amorphous In-Ga-Zn oxide (In:Ga:Zn = 3:1:1), In atom (bonded to 5 O; 3.36 Å from the defect) at interstitial H (charge -1; as a hydroxyl; nearest metals Ga at 2.4 Å, Ga at 2.4 Å, In at 3.0 Å, In at 3.0 Å and Zn at 3.3 Å)
functional: r²SCAN
remark: such values missed their lab check, which had only other elements; a learned potential made the glass; metals trap two of the electrons, and in HSE06 such forms are almost never as stable as charge +1; includes a lasting rearrangement of the glass
¹¹⁵In NMR quadrupolar coupling parameter C_Q: 122 MHz
electric field gradient asymmetry parameter: 0.88

single indium adatom at the B-type step edge, with its triangular microfacet, on palladium (111)
functional: GGA-PBEsol
remark: the same calculation in r2SCAN+rVV10 missed its lab check on metal adatoms; the program warned about an electronic state
adatom adsorption energy at the lower step edge, referenced to the isolated atom (negative if bound): -4.728 eV